First-principles data

cleavage of a bond to H in SiH3N(C(CH3)(NCH3))(CH3)* forming SiH2N(C(CH3)(NCH3))(CH3)* and H* on ruthenium (0001) / harmonic transition-state theory on r2SCAN+rVV10//rev-vdW-DF2 (remark: the same calculation in rev-vdW-DF2 missed its lab check on barriers; it probably has a faster way to split; no saddle, as the path falls straight to the products; a reactant or product has no intact minimum) / log10 of the backward rate constant in s⁻¹ (300 °C, per site at unit coverages) 6.0
amorphous InGaZnO4 of low density (4.75 g/cm³), O atom (bonded to 1 In, 1 Ga and 1 Zn; 3.44 Å from the defect) at interstitial H (charge +1; as a hydroxyl; nearest metals Ga at 2.4 Å, In at 2.7 Å, Zn at 2.9 Å, In at 2.9 Å and Zn at 3.2 Å) / r2SCAN (remark: not checked against measurements; a learned potential made the glass; without the cell's charged background, about 0.2 eV higher per unit of positive charge; with the core hole its sign may differ) / initial-state O 1s binding-energy shift (relative to its element's mean in the defect-free film) 0.06 eV / initial-state O 1s binding-energy shift (relative to the same atom without the defect) 0.55 eV
the reaction Ta(NH)I* → Ta(NH)* + I* on N-terminated ε-TaN(10-11) / r2SCAN+rVV10//rev-vdW-DF2 (remark: this method puts whole depositions too far uphill) / reaction energy (each species adsorbed separately) 0.12 eV
(10-14) facet of MgCl2, reaction Mg(NH3)* + NH3(g) → Mg(NH3)2* at a top Mg atom (originally bonded to 5 Cl), 1.56 nm² cell / RPBE//r2SCAN+rVV10 (remark: not checked against measurements; a state may be metastable) / reaction energy of the ligand's uptake -0.26 eV
one Cs atom on free-standing graphene with a trivacancy, at the transition state for passing through / r2SCAN+rVV10 / distance from the sheet's mid-plane 0.58 Å / Bader charge of Cs 1.00 e / Hirshfeld moment of Cs 0.00 μB / net spin moment 1 μB / shortest Cs-C distance 2.27 Å / deformation energy of the sheet 3.21 eV
decomposition of adsorbed Al(acac)(N(CH3)2)2 to adsorbed Al(N(CH3)2)2 and adsorbed acetylacetonate on the Al/Sc-terminated (111) surface of Al3Sc, acac: acetylacetonate / optB88-vdW//rev-vdW-DF2 (remark: this method puts whole depositions too far uphill) / reaction energy (each species adsorbed separately) 0.03 eV
amorphous GeO2 / r2SCAN on r2SCAN+rVV10 cells (remark: a learned potential made the glass) / static dielectric constant 5.12 / electronic dielectric constant 2.50
F dopant at the O site of amorphous In-Ga-O with cation ratio In:Ga = 1:2, at an O site originally bonded to Ga at 1.88 Å, Ga at 1.94 Å, Ga at 2.03 Å, Ga at 2.07 Å, Fermi level at the conduction band minimum, against ½F2 and ½O2 / HSE06 (remark: a learned potential made the glass; not checked against measurements; one site in one model) / formation energy (charge +1) -0.34 eV
β-trisilicon tetranitride, Os incorporated on the Si sublattice (OsSi), net spin 1 μB at charge +1 and 0 μB at charge 0 / HISS (remark: from an extrapolated curve; such barriers missed their lab check, and real ones can be far lower) / classical capture barrier from the configuration-coordinate curves (hole capture at charge 0) 0.49 eV
gaseous MoCp(allyl), name: (allyl)(cyclopentadienyl)molybdenum / r2SCAN-D4//ωB97X-D3(BJ) (remark: not checked against measurements; a ground state's spin is unsure) / vertical ionization energy 6.44 eV / adiabatic ionization energy 5.91 eV / vertical electron affinity 0.56 eV / adiabatic electron affinity 0.84 eV / anion vertical detachment energy 0.85 eV
α-cristobalite SiO2(101) surface with 4.9 single silanol groups per nm², Cl atom (in C4H9Cl2HfO; bonded to Hf; one of 2 alike) of the adsorbed product of the step O-HfCl3* + tBuOH → O-HfCl2(OtBu)* + HCl (earlier: HfCl4 binds at O-H and loses Cl as HCl), coverage 0.61 per nm² / PBEsol ΔSCF on r2SCAN+rVV10 geometries (remark: not checked against measurements; the product may have lower forms) / core-level Cl 2p3/2 binding-energy shift (relative to Cl bonded to Hf in gaseous HfCl4) -1.74 eV
hydroxylated monoclinic HfO2(-111), with 2.3 terminal OH and 2.3 bridging OH per nm², reaction O-H* + (O)2Hf(C5H5)(NMe2)* → (O)3Hf(C5H5)* + HNMe2 (later ligand exchange; following O-H* + HfCp(NMe2)3 → O-Hf(C5H5)(NMe2)2* + HNMe2 and then O-H* + O-Hf(C5H5)(NMe2)2* → (O)2Hf(C5H5)(NMe2)* + HNMe2; the grafted Hf is bonded to three O of the surface), 1.31 nm² cell / HSE06-D3(BJ)//r2SCAN+rVV10 (remark: not checked against measurements) / reaction energy (to the separated products) 1.50 eV / reaction energy (to the adsorbed products, before desorption) 0.15 eV / desorption energy of the gaseous product 1.35 eV
gas-phase reaction TiCl3(hmds) → TiCl3 + hmds, hmds: bis(trimethylsilyl)amido / a collision-limit estimate on ωB97M-V//PBE0-D3(BJ) (remark: not checked against measurements; unsure, as CCSD(T) disagrees) / log10 of an upper bound on the high-pressure rate constant in s⁻¹ (200 °C) -17.1 / log10 of an upper bound on the high-pressure rate constant in s⁻¹ (300 °C) -10.5 / log10 of an upper bound on the high-pressure rate constant in s⁻¹ (400 °C) -5.9
elementary step CNH* + * → CN* + H* on NiSi2(111) with Si termination / r2SCAN+rVV10//rev-vdW-DF2 (remark: the same calculation in rev-vdW-DF2 missed its lab check) / activation barrier from the adsorbed reactant 0.58 eV
HCO adsorbed on W(110) / rev-vdW-DF2 / net Bader charge on the adsorbate -1.27 e / work function change on adsorption (one adsorbate per 1.14 nm²) -0.09 eV / highest harmonic wavenumber of the adsorbate 2967 cm-1
Si2ON2 (space group Cmc21), Au on Si's site / HSE06 / zero phonon line (electron capture at charge -1) 3.36 eV / relaxation energy (electron capture at charge -1) 0.74 eV / mean phonon energy (electron capture at charge -1) 97 meV / lower bound on the Huang Rhys factor (electron capture at charge -1) 7.7 / classical barrier to nonradiative capture (electron capture at charge -1) 2.31 eV / emission peak if radiative (electron capture at charge -1) 2.62 eV
gaseous AsCl2, name: arsenic dichloride / PBE0-D3(BJ)//ωB97X-D3(BJ) (remark: not checked against measurements; a ground state's spin is unsure) / adiabatic electron affinity 1.66 eV / anion vertical detachment energy 1.81 eV
clean Si(001)-2×1 with rebonded SB steps, reaction AsH3(g) → AsH2* + H* (dissociative adsorption) at two neighbouring rebonded atoms at a step's foot (bare Si and bare Si), 4.73 nm² cell / HSE06-D3(BJ)//r2SCAN+rVV10 (remark: not checked against measurements; a structure isn't fully relaxed; the steps were kept buckled, though a level form with spins is lower in some methods) / reaction energy (from the separated reactants to the product) -2.74 eV
dissociation of adsorbed CH3CH2CHC into adsorbed CH3CHCHC and H on Ir(211) / RPBE//rev-vdW-DF2 / activation barrier from the adsorbed reactant 0.64 eV
H atom adsorbed on the surface of a freestanding 1T-SnSe2 monolayer / HSE06 (remark: depends on the cell's size; not checked against measurements) / formation energy when neutral (from H2 gas) 0.77 eV
reactant complex of the gas-phase ligand exchange Ru(C2H5)Cp(CO)2 + AlH(CH3)2 → RuHCp(CO)2 + Al(C2H5)(CH3)2, singlet / PBE0-D3(BJ)//ωB97X-D3(BJ) (remark: not checked against measurements) / enthalpy at 298 K relative to the separated reactants -17.5 kJ/mol
one H2 molecule on free-standing monolayer h-BN with a six-atom hole (one ring) whose 6 rim atoms each carry one H, at the transition state for passing through / r2SCAN+rVV10 / distance of its centre of mass from the sheet's mid-plane 0.11 Å / lateral distance of its centre of mass from the defect's centre 0.17 Å / acute angle between the molecule's axis and the sheet's normal 4 degrees / Bader charge of the molecule 0.01 e / shortest distance from the molecule's H to the sheet's H 1.85 Å / H-H bond length in the molecule 0.738 Å
one Pd atom on a free-standing 1H-MoSe2 sheet with a MoSe3 vacancy complex cut from the top side, three Se neighbours of the missing Mo being absent, where it lands from below / r2SCAN+rVV10 (remark: this method missed its lab check) / height above the sheet's mid-plane -1.45 Å
rutile TiO2, (111) film strained 25% of the way to the lattice of MoO2, space group C2/c, the ideal rutile cell's axes a ≤ b, single domain at 0 K and fixed strain / PBEsol (remark: the same calculation in r2SCAN+rVV10 missed its lab check; undoped rutile TiO2 comes out much too soft) / lowest principal static permittivity 157 / middle principal static permittivity 211 / highest principal static permittivity 530
the gas-phase abstraction SiHCl3 + NH2 → SiCl3 + NH3 / CCSD(T)//ωB97X-D3(BJ) / reaction enthalpy at 298 K -57.8 kJ/mol
amorphous In-Ga-Zn-O (In:Ga:Zn = 4:2:3), O atom (neighbours Ga at 1.81 Å (which has 3 O), Zn at 1.98 Å (4 O), In at 2.11 Å (5 O); 3.19 Å from the defect) at an O vacancy (charge +1; the missing O was bonded to 1 In, 1 Ga and 1 Zn; nearest metals Ga at 1.9 Å, Zn at 2.4 Å, In at 2.5 Å, Zn at 2.9 Å and In at 3.5 Å) / LAK on r2SCAN geometries (remark: not checked against measurements; a learned potential made the glass; it may ionize in a larger cell; this form is never the stable one in HSE06) / isotropic ¹⁷O hyperfine coupling -65.9 MHz / principal ¹⁷O hyperfine value (smallest in size) -55.0 MHz / principal ¹⁷O hyperfine value (middle in size) -55.6 MHz / principal ¹⁷O hyperfine value (largest in size) -87.2 MHz
the gas-phase reaction Zr(N(CH3)2)3Cp → Zr(CH3NCH2)(N(CH3)2)Cp + HN(CH3)2 / RPBE//PBE0-D3(BJ) (remark: not checked against measurements) / reaction enthalpy at 298 K 142.2 kJ/mol
gaseous NFBr⁻, triplet, in loosely held pieces, anion of: bromofluoronitrogen / B2GP-PLYP-D3(BJ)//ωB97X-D3(BJ) / electronic energy of the singlet relative to the triplet 0.35 eV
gas-phase protolysis Ru(CH3)Cp(CO)2 + N2H4 → Ru(NH2NH)Cp(CO)2 + CH4 / ωB97X-D3(BJ) / Ru-C distance (reacting bond in the first reactant) 2.12 Å / Ru-C Mayer bond order (reacting bond in the first reactant) 0.94 / Hirshfeld charge on the Ru in the first reactant 0.33 e / H-N distance (reacting bond in the second reactant) 1.02 Å / H-N Mayer bond order (reacting bond in the second reactant) 0.99
atomic H on NH-precovered Rh(111) (6.0 NH/nm²), 1.01 nm² cell / rev-vdW-DF2 / net Bader charge on the adsorbate -0.15 e / work function change on adsorption -0.03 eV / highest harmonic wavenumber of the adsorbate 1161 cm-1
gaseous c-C4F7, name: heptafluorocyclobutyl radical / ωB97X-D3(BJ) / zero-point energy 1.171 eV
slab model of the orthorhombic Pca21 Hf0.5Zr0.5O2 (101) surface (free-standing, 8 cation layers), polar axis c, Hf and Zr in alternate planes, with 1 H2O taken up on each face per 37 Å² cell / PBEsol on r2SCAN+rVV10 geometries (remark: not checked against measurements; includes the effect of the field from its faces' net charge; it may have no barrier to the lower form; only metastable) / excess energy per surface area (mean of both faces, relative to the crystal and free H2O at 0 K) 0.869 J/m² / energy relative to the bulk monoclinic (P21/c) phase and free H2O at 0 K 304.7 meV per cation